Calculated properties

formula & symmetry & case & method & remark & result \\
\hline
ordered MoBr3.5Cl0.5 & Cm, monoclinic & - & r²SCAN+rVV10 & - & volume per atom 26.7 Å³/atom \\
CuSO4 & - & neutral vacancy on the copper sublattice in a sheet, 24-atom simulation cell & HSE06 & - & theoretical largest eigenvalue gap in the neighborhood of the Fermi level 3.506 eV; theoretical energy separation between the highest filled and lowest empty states 2.322 eV; total spin moment per cell 1 μB; maximum local spin moment 0.758 μB \\
YSI & Pmmn, orthorhombic & 2D form, 2-layer & r²SCAN+D3(BJ) & - & E_vac − E_CBM 3.76 eV \\
intermetallic ZrVRh6 & P4/mmm, tetragonal & vanadium-site tungsten, substitution level 1/4 & BEEF-vdW & doubtful: it includes the strain energy of another functional's geometry & substitution energy E_sub 0.29 eV \\